DFT results

- SnHfO4 (No. 65), Sn self-interstitial (Sn_i), in the growth regime where the defect forms most readily: r2SCAN with HSE06 band edges (remark: further charges may be stable) formation energy with Fermi level in mid gap 1.93 eV
- Ba2OSe (Pmn21), interstitial O, in the growth that favours it most: r2SCAN+rVV10 with HSE06 band edges (remark: further charges may be stable) formation energy with Fermi level in mid gap 0.67 eV
- SnGe7Te8 (No. 160), Ge-on-Sn antisite (Ge_Sn), in the growth regime where the defect forms most readily: r2SCAN+rVV10 with HSE06 band edges formation energy with Fermi level in mid gap -0.06 eV
- Zn4BeS5 (I-4m2), Mn on Zn's site, site 4e at 0 0 0.2, in the growth that favours it most: r2SCAN with HSE06 band edges (remark: further charges may be stable) formation energy with Fermi level in mid gap 0.16 eV